| Compound | Space group | System | Functional | Remark | Result |
|---|---|---|---|---|---|
| Ti4Si2CN | P-3m1 | neutral nitrogen-on-carbon antisite (N_C), 32-atom cell, from the pure elements | PET-OMat-S (machine-learned potential) | - | formation energy E_f -1.84 eV |
| Ruddlesden-Popper SrGd2Al2O7 | - | neutral missing gadolinium atom (V_Gd), 48-atom cell | DFT (PBEsol) | - | average outward displacement of the defect's nearest neighbors 0.148 Å; maximum displacement of a host atom from its unrelaxed position 0.275 Å |
| MgSnP2O8 | C2/m | arsenic incorporated on the phosphorus sublattice (As_P), 1 in 6 | HSE12s | - | theoretical largest spacing between adjacent energy levels near the Fermi level 5.214 eV; theoretical electronic gap between occupied and empty levels 5.214 eV |
| NiCu3 | R-3m | - | DFT (PBEsol) | - | a-axis length 2.496 Å; c-axis length 49.02 Å; ρ 9.392 g/cm3; ⟨d_NN⟩ 2.485 Å; closest atom–atom distance 2.478 Å |
| HfSSe | C2/c | nanosheet, 2 layers | rMS-RPBEl | doubtful | CBM effective mass 0.41 m₀ |
| In4AlAs3Sb2 | Cm | (010) surface, 6.5 Å film | hybrid DFT (HSE06) | - | theoretical minimum direct band gap 1.110 eV |
| Sn5S6 | C2/m | (010)-oriented surface, 16.9 Å film | optB86b-vdW | doubtful: it includes the strain energy of another functional's geometry | surface formation energy 0.60 J m⁻² |
| Sr2Ca3LaTe6 | C2/m | potassium incorporated on the strontium sublattice (K_Sr), 1 in 6 | SG4 | - | electronic density of states near the Fermi level (within about 0.4 eV) 0.223 states/eV per atom |
| CdF2 | P42/mnm | indium incorporated on the cadmium sublattice (In_Cd), 1 in 8 | MACE-MPA-0+D3(BJ) (machine-learned potential) | - | substitutional energy -0.88 eV |
| ScGa3Al2N6 | P-4m2 | neutral oxygen interstitial defect (O_i), 48-atom cell | MS0 | - | theoretical largest spacing between adjacent energy levels near the Fermi level 2.815 eV; theoretical electronic gap between occupied and empty levels 2.815 eV |
| Cs4H2FBr | Pmmm | - | DFT (PBEsol) | - | K_0 14 GPa |
| BiIn2GaS6 | P21/m | (010)-oriented surface, 5.7 Å film | PET-OMat-S (machine-learned potential) | - | surface formation energy 0.39 J m⁻² |
| Ir3CoSi2 | Pmc21 | (110)-oriented surface, 3.5 Å film | hybrid DFT (HSE06) | - | electronic density of states near the Fermi level (within about 0.2 eV) 0.438 states/eV per atom; spin polarization ratio near the Fermi energy 19.21 %; largest local magnetic moment (spin contribution) 2.305 μ_B |
| Mg3BN3 | P63/mmc | germanium incorporated on the magnesium sublattice (Ge_Mg) (4-fold site), 1 in 24 | hybrid DFT (HSE06) | - | theoretical largest spacing between adjacent energy levels near the Fermi level 1.273 eV; theoretical electronic gap between occupied and empty levels 1.273 eV |
| Ta4WC2N3 | P3m1 | neutral nitrogen-on-carbon antisite (N_C) (next to 6 Ta), 40-atom cell, from the pure elements | DFT (PBEsol) | - | formation energy E_f -2.09 eV |
| Ni6HfGe4 | P-6m2 | neutral missing germanium atom (V_Ge) (6-fold site), 33-atom cell | vdW-DF-cx | - | electronic density of states near the Fermi level (within about 0.4 eV) 0.558 states/eV per atom |
| NiAl8 | I4/mmm | silicon incorporated on the aluminum sublattice (Si_Al) (next to 11 Al and 1 Ni), 1 in 24 | OFR2 | - | electronic density of states near the Fermi level (within about 0.4 eV) 0.390 states/eV per atom |
| CdZn6Te7 | R3m | - | PET-MAD-S 1.6+D3(BJ) (machine-learned potential) | - | K_0 48 GPa |
| AuCu2SiS4 | I-42m | (100) surface, 5.4 Å film | DFT (PBEsol) | - | electron work function 5.96 eV |
| rock-salt InP | - | gold incorporated on the indium sublattice (Au_In), 1 in 27 | PET-OMAD-S (machine-learned potential) | - | substitutional energy 0.31 eV |
| ordered Sn0.75Si0.25O2 | C222 | - | DFT (PBEsol) | - | volume 12.3 A^3/atom |
| Hf3Co2Cu | P4/mmm | iron incorporated on the copper sublattice (Fe_Cu), 1 in 4 | DFT (r2SCAN) | - | a-axis length 3.176 Å; c-axis length 9.585 Å; avg. dopant–NN distance (8 neighbors) 2.757 Å; atomic volume change ΔΩ/Ω_0 2.248 % |
| LuF3 | Pm-3m | - | hybrid DFT (HSE06) | - | theoretical largest spacing between adjacent energy levels near the Fermi level 8.970 eV; theoretical electronic gap between occupied and empty levels 8.970 eV |
| ordered PtNi3Ge1.5Si2.5 | Pm | neutral boron interstitial defect (B_i), 32-atom cell, from the pure elements | PET-OMat-S (machine-learned potential) | doubtful | formation energy E_f 1.60 eV |
| LaY5P6 | C2/m | - | AM05 | - | electronic density of states near the Fermi level (within about 0.4 eV) 0.133 states/eV per atom |
| NiSi2 | Fm-3m | Re substituting for Si, 1 in 32 | r2SCAN-L | - | electronic density of states near the Fermi level (within about 0.4 eV) 0.331 states/eV per atom |
| NbNi2Al | P63/mmc | (11-20)-oriented surface, 10.0 Å film | hybrid DFT (HSE06) | - | electronic density of states near the Fermi level (within about 0.2 eV) 0.417 states/eV per atom |
| NbWAlC | P-3m1 | neutral missing carbon atom (V_C) (next to 6 W), 32-atom cell | optB88-vdW | - | electronic density of states near the Fermi level (within about 0.4 eV) 0.371 states/eV per atom |
| NpAsS | P4/nmm | - | optB86b-vdW+SOC | - | electronic density of states near the Fermi level (within about 0.2 eV) 1.818 states/eV per atom; largest local magnetic moment (spin contribution) 3.045 μ_B; largest absolute orbital contribution to an atom's magnetic moment 2.309 μ_B |
| β-Nb2C | P-31m | - | r2SCAN+SOC | - | electronic density of states near the Fermi level (within about 0.4 eV) 0.450 states/eV per atom |
| NH4At | P-43m | (110) surface, 9.2 Å film | r2SCAN+D3(BJ) | - | electron affinity (EA) 2.17 eV |
| PtAs | P63/mmc | (10-10)-oriented surface, 13.4 Å film | DFT (PBEsol) | - | electron work function 4.84 eV |